zirconium iridium phosphide Zr<sub>2</sub>IrP [P2<sub>1</sub>/m], (0 1 0) surface plane, 3.8 Å film | DFT (LDA) | DOS near E<sub>F</sub> (about ±0.2 eV): 0.856 states/eV per atom
yttrium ruthenium antimonide YRuSb<sub>2</sub> [P4/nmm], (1 0 0) surface plane, 13.0 Å film | HSE12s | DOS near E<sub>F</sub> (about ±0.2 eV): 0.337 states/eV per atom
intermetallic NbCu<sub>2</sub> [I4/mmm] | DFT-r2SCAN | DOS near E<sub>F</sub> (about ±0.2 eV): 0.707 states/eV per atom | ⟨v<sub>F</sub>⟩: 5.798 10⁵ m/s
Nb2IrSi2 [P4/mbm], (100) surface, 12.2 Å film | optB88-vdW | DOS near E<sub>F</sub> (about ±0.2 eV): 0.677 states/eV per atom